DFT results

With HSE06 on r²SCAN+rVV10 geometries, we obtain for layered hexagonal AlN alloyed with Mg and Zr (16.7% and 16.7% of the cation sublattice, respectively), flat layers imposed (ε_xx = ε_yy = -1% referred to the wurtzite phase's (0001) plane, one SQS realization, Al₃₂Mg₈Zr₈N₄₈) (remark: not checked against measurements) a highest filled level relative to the wurtzite film's (aligned at the anions) of 0.89 eV and a lowest empty level relative to the wurtzite film's (aligned at the anions) of -0.64 eV.
With optB88-vdW on rev-vdW-DF2 geometries, we obtain for an ordered monolayer of the alcohol C10H5F17O (R-OH → RO* + H*, R = 1H,1H,2H,2H-perfluorodecyl, H* on a surface anion) on bare wurtzite ZnO(10-10) (2.98 molecules per nm², 1 per cell) (remark: not checked against measurements; protons moved, so the layer isn't quite the equation's product) a reaction energy per molecule (from the uncoated surface and the gas, negative if favourable) of -2.52 eV.